O interstitial near the interface of SiO<sub>2</sub> and Si<sub>0.75</sub>Ge<sub>0.25</sub>(110) strained to Si, 9.2 Å into the Si0.75Ge0.25 from interface 2, bonded to 2 Si at charge 0
functional: HSE
remark: one site in one model; shallow levels aren't counted
charge state stable throughout the band gap of Si<sub>0.75</sub>Ge<sub>0.25</sub>: 0.00 e